First-principles data

DFT-r2SCAN gives GeSi3O8 (space group Immm) (+1.5% biaxial strain in the (010) plane) a directional harmonic mean hole mass ⟨1/mh*⟩⁻¹ of 1.279 m_e, a strain-induced change in total energy of 8.812 meV per atom and a mean in-plane stress (negative in compression) of 11.18 GPa.

DFT-PBEsol gives GaAl2N3 (space group P3m1) a directional harmonic mean hole mass ⟨1/mh*⟩⁻¹ of 0.714 m_e.

DFT-PBEsol predicts that WCrO6 (space group Cmm2) (+5.4% shear strain between [010] and [001]) has a directional harmonic mean hole mass ⟨1/mh*⟩⁻¹ of 1.760 m_e.

PW91 predicts that Y3In2Al3N8 (space group Cm) (-0.8% biaxial strain in the (001) plane) (remark: doubtful) has a directional harmonic mean hole mass ⟨1/mh*⟩⁻¹ of 0.730 m_e.